DFT results

Mn2AsPSe8 (P-1)
functional: r2SCAN+rVV10
energy of formation: -0.36 eV/atom